Computed values

CrRhNi2 in No. 22 (+2.4% (001) biaxial strain) was studied in LAK, where its magnetic moment per atom equals 0.33 μ_B/atom.

cubic LaFeO3 in Pm-3m was studied in LAK, where its magnetic moment per atom equals 0.97 μ_B/atom. In the lab, LaFeO3 (orthorhombic perovskite, Pnma) shows a saturation moment per atom of 0.0088 μB (single crystal, in a saturating field, weak ferromagnetic moment of canted antiferromagnet).

Within WC, Y3CoAg2 in No. 123 is found to have a magnetic moment per atom of 0.11 μ_B/atom.

Within BEEF-vdW, MnFe2Pt2Ni5 in No. 123 is found to have a magnetic moment per atom of 1.22 μ_B/atom.

Within HSE06, Sc4CoCu3 in P4/mmm (remark: doubtful) is found to have a magnetic moment per atom of 0.10 μ_B/atom.

fcc Co was studied in vdW-DF-cx, where its magnetic moment per atom equals 1.60 μ_B/atom. Measurements on Co (Fm-3m) find a saturation moment per atom of 1.7 μB (fcc, bulk phase value).

Within r2SCAN, L12 TiCo3 (remark: doubtful) is found to have a magnetic moment per atom of 0.69 μ_B/atom.

Within r2SCAN, VSnO2 in No. 166 is found to have a magnetic moment per atom of 0.48 μ_B/atom.

Within r2SCAN, Fe2TeS6 in No. 136 (at p = 15 GPa) is found to have a magnetic moment per atom of 0.36 μ_B/atom.

LaCoGe in No. 129 (spins antiparallel between neighbouring (100) planes) was studied in HISS, where its magnetic moment per atom equals 0.04 μ_B/atom.

Within PBEsol+SOC, Co4Si in No. 87 (spins antiparallel between neighbouring (001) planes) is found to have a magnetic moment per atom of 0.00 μ_B/atom.

Within rVV10+SOC, ErSBr in No. 59 is found to have a magnetic moment per atom of 0.96 μ_B/atom.

Within LDA, V2FeCo in No. 123 (fixed Ti2FeCo cell) is found to have a magnetic moment per atom of 0.63 μ_B/atom.

ScCrO4 in No. 141 (spins antiparallel between neighbouring (001) planes) was studied in HSE06, where its magnetic moment per atom equals 0.00 μ_B/atom.

HfReS2Se2 in No. 164 was studied in LDA, where its magnetic moment per atom equals 0.10 μ_B/atom.

MgVBr6 in No. 148 (+3% (0001) biaxial strain) was studied in OFR2, where its magnetic moment per atom equals 0.12 μ_B/atom.